Formula  Space group  System  Functional  Result
Y2ScInN4  I4/mmm  (100) surface, 7.2 Å film  DFT-PBE  mean distance to the nearest neighbour 2.275 Å; distance between the film's outermost nuclei 4.795 Å; shortest distance between two atoms 2.159 Å
(11-20)-oriented Ga2NP surface  P3m1  7.1 Å thick  DFT-PBE  mean distance to the nearest neighbour 2.020 Å; distance between the film's outermost nuclei 6.403 Å; shortest distance between two atoms 1.873 Å
(11-20)-oriented Mn2IrCoGe2 surface  P-6m2  6.2 Å thick  DFT-PBEsol  mean distance to the nearest neighbour 2.462 Å; distance between the film's outermost nuclei 4.729 Å; shortest distance between two atoms 2.339 Å
(11-20)-oriented PdInSn2 surface  P-3m1  4.5 Å thick  DFT-PBEsol  mean distance to the nearest neighbour 2.697 Å; distance between the film's outermost nuclei 2.503 Å; shortest distance between two atoms 2.683 Å
(010)-oriented Al5InAs6 surface  Cm  12.2 Å thick  DFT-PBEsol  mean distance to the nearest neighbour 2.460 Å; distance between the film's outermost nuclei 10.98 Å; shortest distance between two atoms 2.429 Å
(110)-oriented tetragonal tin monophosphide surface  -  10.8 Å thick  DFT-PBEsol  mean distance to the nearest neighbour 2.623 Å; distance between the film's outermost nuclei 8.107 Å; shortest distance between two atoms 2.609 Å
(100)-oriented YTiGe surface  P4/nmm  10.0 Å thick  DFT-PBEsol  mean distance to the nearest neighbour 2.747 Å; distance between the film's outermost nuclei 8.037 Å; shortest distance between two atoms 2.595 Å
HfSn3Se8  P-3m1  nanosheet, N = 3 layers  PBE+D3(BJ)  mean distance to the nearest neighbour 2.700 Å; height between the outermost atoms 15.31 Å; mean spacing of the layers 6.049 Å
(001)-oriented C54 titanium disilicide surface  Fddd  8.5 Å thick  DFT-PBEsol  mean distance to the nearest neighbour 2.500 Å; distance between the film's outermost nuclei 6.391 Å; shortest distance between two atoms 2.476 Å
HfZrSe2Te2  P2/m  nanosheet, N = 2 layers  r2SCAN+D3(BJ)  mean distance to the nearest neighbour 2.743 Å; height between the outermost atoms 10.24 Å; mean spacing of the layers 6.588 Å
TiSSe  P3m1  nanosheet, N = 3 layers  PBE+D3(BJ)  mean distance to the nearest neighbour 2.452 Å; height between the outermost atoms 14.50 Å; mean spacing of the layers 5.702 Å
BiSbSeTe2  C2/m  nanosheet, N = 2 layers  PBE+D3(BJ)  mean distance to the nearest neighbour 2.988 Å; height between the outermost atoms 17.07 Å; mean spacing of the layers 9.896 Å
half-Heusler TiPtGe  F-43m  (110) surface, 6.3 Å film  DFT-PBEsol  mean distance to the nearest neighbour 2.508 Å; distance between the film's outermost nuclei 4.273 Å; shortest distance between two atoms 2.467 Å
(001)-oriented MoAlB MAB phase surface  -  6.2 Å thick  DFT-r2SCAN  mean distance to the nearest neighbour 2.157 Å; distance between the film's outermost nuclei 4.770 Å; shortest distance between two atoms 1.760 Å
BaSnS2  P21/c  (010) surface, 6.0 Å film  DFT-r2SCAN  mean distance to the nearest neighbour 2.679 Å; distance between the film's outermost nuclei 3.078 Å; shortest distance between two atoms 2.527 Å
Mo2S2SeTe  Cm  nanosheet, 1L  PBE+D3(BJ)  mean distance to the nearest neighbour 2.480 Å; height between the outermost atoms 3.457 Å; lattice constant a 3.271 Å; lattice constant b 5.648 Å
(11-20)-oriented rhombohedral nickel selenide surface  -  14.8 Å thick  DFT-PBEsol  mean distance to the nearest neighbour 2.326 Å; distance between the film's outermost nuclei 13.34 Å; shortest distance between two atoms 2.294 Å
(11-20)-oriented ScInN2 surface  R-3m  9.9 Å thick  DFT-PBE  mean distance to the nearest neighbour 2.167 Å; distance between the film's outermost nuclei 8.144 Å; shortest distance between two atoms 2.073 Å
wolframite-type ScTaO4  P2/c  (001) surface, 7.7 Å film  DFT-PBEsol  mean distance to the nearest neighbour 1.924 Å; distance between the film's outermost nuclei 6.754 Å; shortest distance between two atoms 1.844 Å
(10-10)-oriented HfMnGe surface  P-62m  5.7 Å thick  DFT-PBEsol  mean distance to the nearest neighbour 2.521 Å; distance between the film's outermost nuclei 4.221 Å; shortest distance between two atoms 2.413 Å
Co  Fm-3m  (111) surface, 18.3 Å film  DFT-PBE  mean distance to the nearest neighbour 2.458 Å; distance between the film's outermost nuclei 16.15 Å; shortest distance between two atoms 2.432 Å
(11-20)-oriented NiZnInSb surface  P3m1  4.2 Å thick  DFT-PBE  mean distance to the nearest neighbour 2.518 Å; distance between the film's outermost nuclei 3.228 Å; shortest distance between two atoms 2.485 Å
(100)-oriented CeAuSb2 surface  P4/nmm  4.4 Å thick  DFT-PBEsol  mean distance to the nearest neighbour 2.828 Å; distance between the film's outermost nuclei 2.863 Å; shortest distance between two atoms 2.698 Å
(100)-oriented Hg2ZnSeTe2 surface  I-4m2  6.7 Å thick  DFT-PBE  mean distance to the nearest neighbour 2.674 Å; distance between the film's outermost nuclei 5.040 Å; shortest distance between two atoms 2.635 Å
Pt3S2Se4  C2/m  nanosheet, 1L  PBE+D3(BJ)  mean distance to the nearest neighbour 2.457 Å; height between the outermost atoms 2.683 Å; lattice constant a 3.645 Å; lattice constant b 18.96 Å
(110)-oriented IrCuAl2 surface  P4/mmm  12.6 Å thick  DFT-PBEsol  mean distance to the nearest neighbour 2.528 Å; distance between the film's outermost nuclei 10.86 Å; shortest distance between two atoms 2.469 Å
(11-20)-oriented AgBiAsI surface  R3m  6.2 Å thick  DFT-PBE  mean distance to the nearest neighbour 2.757 Å; distance between the film's outermost nuclei 4.905 Å; shortest distance between two atoms 2.598 Å
MgSnO2I2  Pmm2  nanosheet, N = 2 layers  PBE+D3(BJ)  mean distance to the nearest neighbour 2.359 Å; height between the outermost atoms 15.40 Å; mean spacing of the layers 9.108 Å
(100)-oriented TaNbO5 surface  Pmn21  3.8 Å thick  DFT (LDA)  mean distance to the nearest neighbour 1.851 Å; distance between the film's outermost nuclei 2.250 Å; shortest distance between two atoms 1.807 Å
(001)-oriented scheelite-type hafnium silicate surface  I41/a  7.9 Å thick  DFT-PBE  mean distance to the nearest neighbour 1.741 Å; distance between the film's outermost nuclei 6.967 Å; shortest distance between two atoms 1.668 Å
(100)-oriented VNbO4 surface  I-4m2  3.9 Å thick  DFT-PBE  mean distance to the nearest neighbour 1.896 Å; distance between the film's outermost nuclei 2.634 Å; shortest distance between two atoms 1.808 Å
SnGeBi4Te8  Cm  sheet, 1 layer  PBE+D3(BJ)  mean distance to the nearest neighbour 3.017 Å; height between the outermost atoms 11.39 Å; lattice constant a 4.313 Å; lattice constant b 7.474 Å